First-principles data

orthorhombic As$_{3}$Ba$_{4}$PPt$_{8}$ (C222, no. 21) | PET-MAD-S 1.6 (machine-learned potential) | volume: 27.5 Å^3/atom
Zr4In2N (I41/amd), (001) surface, 13.8 Å film | HISS | calculated band gap E$_{g}$: 0.00 eV
Zr2PdGa (P4/mmm), (110) surface, 8.5 Å film | r2SCAN | surface formation energy: 1.60 J/m2
tetragonal Nb$_{2}$PdZr$_{2}$ (1 0 1) surface (I4/mmm, no. 139), 13.1 Å film | BEEF-vdW | electron work function: 3.44 eV
rhombohedral Ag$_{4}$Cu (R$\bar{3}$m, no. 166) | LDA (remark: doubtful: it includes the strain energy of another functional's geometry) | E$_{form}$: 0.10 eV atom⁻¹
orthorhombic Al$_{5}$InP$_{6}$ (C222, no. 21), V$_\text{Al}$[0] defect (site 3 of 3), 24-atom cell | PBEsol0 (remark: doubtful: a hybrid seldom loses a moment, so this one has probably kept a false state from its start) | calculated widest gap in the density of states around E$_{F}$: 1.461 eV | calculated occupied-unoccupied gap: 0.000 eV | net spin magnetic moment per cell: 0.000 μB | largest on-site spin moment: 0.000 μB
hexagonal plutonium trichloride (0001) surface (P6$_{3}$/m, no. 176), 8.3 Å film | LDA+U (remark: doubtful: it includes the strain energy of another functional's geometry) | surface formation energy: 0.43 J/m2
Ti3Cu (Pm-3n), neutral B interstitial, 32-atom cell, Ti-rich | r2SCAN+D3(BJ) | E$_{f}$: 0.75 eV
cubic HfPdRhSn (F$\bar{4}$3m, no. 216), V$_\text{Sn}$[0] defect, 32-atom cell | r2SCAN | mean density of states in a window of roughly ±0.4 eV centred on E$_{F}$: 0.532 states/eV per atom
hexagonal PtRu$_{5}$ (P$\bar{6}$m2, no. 187) | HSE06 | calculated band gap E$_{g}$: 0.00 eV
Ni$_{4}$O$_{5}$Zn, (001) slab, about 7 Å thick ({110} on the underlying cubic axes), with Mn for the outermost Ni | HSE06 | net spin moment: 1.40 μ_B/atom
Y₁₅LuAs₂P₆Te₈ (Cm) | optB88-vdW | mean density of states in a window of roughly ±0.4 eV centred on E$_{F}$: 0.370 states/eV per atom
triclinic B$_{3}$Ga$_{10}$Mg$_{2}$N$_{3}$P$_{12}$ (P1, no. 1), close pair | r2SCAN (remark: doubtful: the cells may differ in a second way, such as a distortion that only some of them made, so their differences needn't come from the stated change) | binding energy E$_{b}$ of the defect pair (negative for attraction): 1.842 eV
rhombohedral Mo$_{4}$Nb$_{3}$ (R3m, no. 160), V$_\text{Nb}$[0] defect (site 2 of 3), 28-atom cell | PBEsol | mean density of states in a window of roughly ±0.4 eV centred on E$_{F}$: 0.691 states/eV per atom
rhombohedral Ga$_{4}$InP$_{2}$Sb$_{3}$ (R3m, no. 160) | HSE06 | mean density of states in a window of roughly ±0.4 eV centred on E$_{F}$: 0.028 states/eV per atom
AgNi2GaF8 (Cmmm), neutral F vacancy (4-fold site), 24-atom cell, from the pure elements | r2SCAN | E$_{f}$: 3.55 eV